DFT results

With r2SCAN+rVV10, we obtain for the reaction Ru(C5H5)Et(CO)2* + H2 → RuH(C5H5)(CO)2* + C2H6 on amorphous Si3N4 with 4.3 NH2 and 4.3 NH per nm², carrying the product of RuCpEt(CO)2 → RuC9H10O2* (with new covalent bonds) (slab cell with a surface area of 1.16 nm²) (remark: not checked against measurements; its edge-sharing tetrahedra may be unusually reactive; one patch of a glass that a learned potential made; the reference surface relaxed to a lower form; the slab has a lower form) a reaction energy (from the separated reactants to the adsorbed products) of 1.37 eV, a reaction energy (from the separated reactants to the separated products) of 1.95 eV, a reaction energy (from the separated reactants to the separated products, with the surface annealed) of -0.78 eV and a desorption energy of the gaseous product of 0.58 eV.
Calculations on the reaction Mn(EtCp)2 → Mn(EtCp)* + EtCp* (Mn(EtCp)2 = bis(ethylcyclopentadienyl)manganese) on clean Ru(0001) (cell footprint 1.01 nm², gas pressure set to 10 Pa) with transition-state theory on r2SCAN+rVV10 (remark: this method missed its lab check on sticking probabilities; crowded by its periodic images; from a constrained structure, not a true saddle; the adsorbed molecule has a nearly broken bond; the gas's spin state is unsure; with estimated vibrations) yield a log10 of the net rate per site in s⁻¹, ignoring competing reactions (150 °C) of 4.2, a log10 of the net rate per site in s⁻¹, ignoring competing reactions (250 °C) of 4.2, a log10 of the net rate per site in s⁻¹, ignoring competing reactions (350 °C) of 4.1 and a log10 of the net rate per site in s⁻¹, ignoring competing reactions (450 °C) of 4.1.
Calculations on the reaction Mo(PhEt)(PhEt·H)* + H2 → MoH(PhEt)(PhEt·H)* + H* (with that H on an atom that held the fragment) on amorphous Ta2O5 with 4.7 OH per nm², carrying the product of O-H* + Mo(PhEt)2 → O-Mo(PhEt)(PhEt·H)* (1.27 nm² cell) with r2SCAN+rVV10 (remark: not checked against measurements; one patch of a glass that a learned potential made; the precursor's own reaction is doubtful; the reference surface isn't in its lowest form; the slab has a lower form; the surface rearranged as it relaxed) yield a reaction energy (from the separated reactants to the adsorbed products) of 1.01 eV.
With transition-state theory on rev-vdW-DF2//r2SCAN+rVV10, we obtain for tetraisopropoxohafnium adsorbed on a full inhibitor layer of aniline (bound by aniline + OH* → C6H6N* + H2O; 4.2 per nm²), less one molecule per cell, on amorphous HfO2 with 6.7 OH per nm² (1.19 nm² cell, gas at 10 Pa) (remark: not checked against measurements; crowded by its periodic images; one patch of a glass that a learned potential made; with estimated vibrations) a log10 of the equilibrium fractional coverage by the intact molecule, ignoring reactions (250 °C) of -8.0.